Simulation summary

| crystal | symmetry | case | method | remark | result |
|---|---|---|---|---|---|
| AgPtW | No. 129 | - | optB88-vdW | - | D(E) averaged from about 0.2 eV below to about 0.2 eV above E_F 0.431 states/eV per atom |
| ZnCuNiLa | No. 160 | - | BEEF-vdW | - | D(E) averaged from about 0.2 eV below to about 0.2 eV above E_F 0.702 states/eV per atom; mean Fermi speed 4.148 10⁵ m/s |
| CuAuCaSi₂ | No. 119 | constrained to the CaNiCuSi₂ lattice | DFT-HSE06 | - | D(E) averaged from about 0.2 eV below to about 0.2 eV above E_F 0.238 states/eV per atom |
| Sc₄PAsBi₂ | No. 10 | at 1 GPa | DFT-r2SCAN | - | D(E) averaged from about 0.2 eV below to about 0.2 eV above E_F 0.220 states/eV per atom |
| ordered Ta₀.₅Nb₀.₅Pd | No. 123 | - | MS0 | - | D(E) averaged from about 0.2 eV below to about 0.2 eV above E_F 0.713 states/eV per atom |
| YGa2Ge2 | P-3m1 | - | vdW-DF2 | - | D(E) averaged from about 0.2 eV below to about 0.2 eV above E_F 0.327 states/eV per atom |
| SnMg₇ | No. 187 | - | DFT-PBEsol | doubtful: the k-mesh, or the interpolation on it, may be too coarse | D(E) averaged from about 0.2 eV below to about 0.2 eV above E_F 0.458 states/eV per atom |
| CuPt₂W | No. 123 | -1.5% biaxial strain parallel to (100) | DFT-r2SCAN | - | D(E) averaged from about 0.2 eV below to about 0.2 eV above E_F 0.420 states/eV per atom; mean Fermi speed 5.750 10⁵ m/s; strain energy per atom 9.081 meV atom⁻¹; direction-averaged in-plane stress σ_ip (positive for tension) -6.979 GPa |
| Ta2VCrCo2 | C2/m | - | r2SCAN+rVV10 | - | D(E) averaged from about 0.2 eV below to about 0.2 eV above E_F 1.258 states/eV per atom |
| CuPt₂Mo₄Nb | No. 115 | - | SOGGA11 | - | D(E) averaged from about 0.2 eV below to about 0.2 eV above E_F 0.811 states/eV per atom |
| Cr2MoFe | Fm-3m | - | DFT (LDA) | not the ground state | D(E) averaged from about 0.2 eV below to about 0.2 eV above E_F 1.438 states/eV per atom; spin polarization ratio near the Fermi energy 53.38 %; maximum site-projected spin moment 1.707 μB |
| TaLaSi | No. 129 | - | rev-vdW-DF2 | doubtful | D(E) averaged from about 0.2 eV below to about 0.2 eV above E_F 0.643 states/eV per atom |
| RhSrGe₃ | No. 107 | at 5 GPa | DFT (LDA) | - | D(E) averaged from about 0.2 eV below to about 0.2 eV above E_F 0.325 states/eV per atom |
| MoTiSe₄ | No. 187 | - | r2SCAN+rVV10 | - | D(E) averaged from about 0.2 eV below to about 0.2 eV above E_F 0.229 states/eV per atom |
| Rh₂NbTi₅ | No. 115 | - | DFT (LDA) | - | D(E) averaged from about 0.2 eV below to about 0.2 eV above E_F 1.335 states/eV per atom |
| CdSn3 | I4/mmm | - | DFT-HSE06 | doubtful | D(E) averaged from about 0.2 eV below to about 0.2 eV above E_F 0.491 states/eV per atom; mean Fermi speed 11.17 10⁵ m/s |